{"compound": "NiTeSe", "space_group": "P3m1, No. 156", "system": "-1% uniaxial strain along [0001]", "method": "DFT-PBEsol", "density of states N(E) averaged over approximately EF ± 0.2 eV [states/eV per atom]": 0.480, "average Fermi velocity [10⁵ m/s]": 5.575, "strain energy Es [meV atom⁻¹]": 0.489, "stress along the uniaxial loading direction (positive for tension) [GPa]": -0.762}
{"compound": "ZnSn3", "space_group": "P6_3/mmc, No. 194", "method": "DFT-r2SCAN", "V/N [Å³ per atom]": 24}
{"compound": "Al6N5As", "space_group": "Cm, No. 8", "method": "AM05", "calculated bandgap [eV]": 0.0}
{"compound": "ordered Hf0.75Ti0.25N", "space_group": "Pmm2, No. 25", "system": "-0.75% uniaxial strain along [001]", "method": "DFT-PBE", "strain energy Es [meV atom⁻¹]": 0.953, "stress along the uniaxial loading direction (positive for tension) [GPa]": -3.493}